According to r²SCAN on r²SCAN+rVV10 geometries, an N atom (in C4H12NSi; bonded to 2 C and Si) of reacted SiMe3(NMe2) (split into C4H12NSi (on C) and CH3 (on C)) on bare diamond(100), with symmetric dimers (2×1) (coverage 0.99 per nm²) (remark: other products may be lower) has a Bader charge on N in the ground state of -1.43 e, a Bader charge of N with the core hole (hole charge included) of -1.31 e and a core-hole-induced increase in the adsorbate's Bader electron count (overestimates CT) of 0.30.
According to all-electron r²SCAN ΔSCF on r²SCAN+rVV10 geometries, an I atom (bonded to Si; one of 2 alike) of gaseous diiodosilane (SiH2I2) (isolated molecule) has an I 3d5/2 BE shift (reference: I attached to H in HI vapor) of -0.85 eV.
According to hybrid DFT (HSE06), the Y–Ga complex (Y_Al–Ga_Al) in sapphire (aluminium oxide) (charge +1, spin 1/2, about C1 symmetry, nucleus: Al with 6 O at 1.83 to 1.95 Å, 1.93 Å from the atom with the most spin) has a ²⁷Al quadrupolar coupling constant of 3.32 MHz, a nuclear quadrupole coupling asymmetry η of 0.77, a local spin population from Voronoi analysis of -0.004 electrons, a local s-channel spin population (PAW-sphere projection) of -0.002 electrons and a site-projected net spin of p character (PAW sphere) of -0.003 electrons.
At the LC-ωPBE level, an O vacancy close to the interface of a HfO2/SiO2 gate stack on Si0.75Ge0.25(001) biaxially strained to match Si (2.6 Å into the amorphous SiO2 from interface 1, the upper (001) face of Si0.75Ge0.25 against SiO2, total charge 0, reaction: among the atoms of Si-Si + a free H atom, a step that breaks Si-H and forms Si-Si and Si-H) (remark: one path at one site in one model; the start was held apart, and is no minimum; not checked against measurements) shows an IS energy w.r.t. neutral site + H atom at infinite separation of -0.27 eV.
At the r²SCAN ΔSCF on r²SCAN+rVV10 geometries level, a surface Cu atom (bonded to 8 Cu, and to C of the adsorbate; 0.1 Å above the adsorbate-free surface's top heavy atom; one of 4 alike) beside intact adsorbed Mo(CO)6 on adsorbate-free Cu (100) facet (coverage 0.99 per nm²) (remark: its lab check passed, but had no case like this; at best metastable, as a reacted form is lower) shows an EB(Cu 2p3/2) (EF = 0, calibrated to one experimental line) of 933.11 eV, a Cu 2p3/2 relative binding energy (substrate line set to zero) of 0.30 eV, an initial-state component of the Cu 2p3/2 binding energy shift with respect to the substrate line of 0.35 eV and a Cu 2p3/2 final-state shift vs. the substrate line of -0.05 eV.
At the DFT (r2SCAN) level, the Si–Sc complex (Si_Ga–Sc_Ga) in wurtzite gallium(III) nitride (charge +1, C1 symmetry, local vibrational mode: the 2nd highest of 7, mainly a stretch of N-Si) shows a fractional contribution to the kinetic energy of the mode from one nitrogen atom located 1.77 Å from the defect silicon of 0.61, a fraction of the mode's kinetic energy localized on the defect's Si atom of 0.22 and a vibration angle of the defect's Si atom with respect to the c-axis of 75 °.
At the rev-vdW-DF2//r²SCAN+rVV10 level, the reaction GeH3* → GeH2* + H* (decomposition of an adsorbed fragment; the group's H moves to a surface Si atom that is three or more bonds from its site, and its Ge atom bonds to a surface Si atom that is bonded to its site) at the two atoms of one dimer (Si-GeH3 and Si-H) on otherwise adsorbate-free Si(001)-2×1 at −1.5% in-plane strain (2.29 nm² cell) (remark: not checked against measurements) shows a ΔEr to the product at the lowest-energy site found of -0.95 eV.
At the hybrid DFT (HSE06) level, Ge on Y's site next to interstitial H in cubic Y2O3 [Ia-3] (charge +1, spin 1/2, on the Y site with 6 O at a mean 2.28 Å, about C1 symmetry, nucleus: O with 3 Y at 2.23 to 2.25 Å, 2.59 Å from the atom with the most spin) (remark: this charge is never the stable one) shows an isotropic ¹⁷O hyperfine constant A_iso of -37.0 MHz, an electron–nuclear dipolar coupling constant T for ¹⁷O (A∥ = A_iso + 2T) of -12.1 MHz, a ¹⁷O CQ of -1.27 MHz, a nuclear quadrupole coupling asymmetry η of 0.59, a local spin population from Voronoi analysis of 0.079 electrons and a local s-channel spin population (PAW-sphere projection) of 0.005 electrons.
According to TASK on r²SCAN geometries, Cl-doped α-Ga2O3 (space group R-3c), 1.04% Cl on the O sublattice, 6.5×10²⁰ cm⁻³ (periodic array of neutral dopants, at the undoped r2SCAN lattice, no spin-orbit coupling) (remark: the same calculation in HSE06 missed its lab check) has a Fermi level relative to the valence band maximum of 5.396 eV, an optical m* for n-type carriers of 0.389 m₀ and an unscreened plasma frequency of 1.52 eV.
At the LAK on r²SCAN geometries level, an In atom (bonded to 6 O; 3.73 Å from the defect) at an O vacancy with one H 2.5 Å away (charge -1; as H on metal; the missing O was bonded to 1 In and 3 Zn; the metals nearest to the vacant site are In at 1.6 Å, Zn at 1.8 Å, Zn at 1.8 Å, Zn at 2.1 Å and In at 3.4 Å) in indium zinc oxide (amorphous, 1 In per 2 Zn) (remark: such values missed their lab check, which had only other elements; a learned potential made the glass; it may ionize in a larger cell; metals trap two of the electrons, and in HSE06 such forms are almost never as stable as charge +1) shows an indium-115 quadrupolar coupling C_Q of -140 MHz.
According to r²SCAN on HSE06 geometries, Zn replacing La (Zn_La) in hexagonal lanthanum(III) oxide (charge -2, spin 1/2, about Cs symmetry, nucleus: O with 4 La at 2.35 to 2.41 Å, 3.75 Å from the atom with the most spin) (remark: this charge is never the stable one; in a test radical the isotropic part was over 25% off the all-electron value) has an isotropic ¹⁷O hyperfine constant A_iso of -8.18 MHz and an electron–nuclear dipolar coupling constant T for ¹⁷O (A∥ = A_iso + 2T) of -3.72 MHz.
At the HSE06 on r²SCAN geometries level, an O atom (bonded to 1 Ga and 3 Zn; 2.54 Å from the defect) at an O vacancy holding one H (charge +1; as H on metal; the missing O was bonded to 2 In and 2 Zn; nearest metals Zn at 1.9 Å, In at 2.0 Å, Zn at 2.3 Å, In at 2.4 Å and Ga at 3.4 Å) in amorphous InGaZnO4 (cooled at 3 K/ps) (remark: such values missed their lab check; a learned potential made the glass) shows a NQCC C_Q for ¹⁷O of -3.13 MHz.
According to G0W0@ωB97X-D3(BJ)//ωB97X-D3(BJ), gaseous Ir(NH2)3 (name: triamidoiridium) (remark: not checked against measurements) has an electron binding energy of occupied level 1, numbered downward from the highest with degenerate levels taken together of 7.4 eV, an electron binding energy of occupied level 2, numbered downward from the highest with degenerate levels taken together of 8.0 eV, an electron binding energy of occupied level 3, numbered downward from the highest with degenerate levels taken together of 9.1 eV, an electron binding energy of occupied level 4, numbered downward from the highest with degenerate levels taken together of 10.5 eV, an electron binding energy of occupied level 5, numbered downward from the highest with degenerate levels taken together of 14.4 eV and an electron binding energy of occupied level 6, numbered downward from the highest with degenerate levels taken together of 15.0 eV.
According to hybrid DFT (HSE06), a P vacancy near the interface of Al2O3 on InP(001) with In surface termination (7.9 Å into the InP from interface 2, the lower cation-terminated (001) face of InP against Al2O3, at a site bonded to 4 In) (remark: one site in one model; this method missed its lab check; includes rebonding) has a mass-weighted structural difference between the equilibrium geometries in charge states +1 and -1 of 16.1 amu^½ Å.
According to ωB97M-V/SMD//B3LYP-D4 with no outer waters, the aqueous conversion of [WO2(C7H4O3)(OH)2]²⁻ (distorted octahedral, singlet, ligand bound by 1 carboxyl O and 1 phenolic O) to [WO3(C7H4O3)]²⁻ (trigonal bipyramidal, singlet, ligand bound by 1 carboxyl O and 1 phenolic O) (balanced by liquid water; ligand, in any protonation state: salicylate) (remark: not checked against measurements) has a standard Gibbs energy change at 25 °C of 6.8 kJ/mol.
According to r²SCAN+rVV10, (In, F) co-substituted perovskite BaTiO3 (1 In on Ti sites and 1 F on O sites per 8 formula units) (lowest arrangement found, stress-free, space group P1) (remark: not checked against measurements) has a VBM O fraction of 0.99, a Ti contribution to the conduction band minimum of 0.90 and an O contribution to the conduction band minimum of 0.09.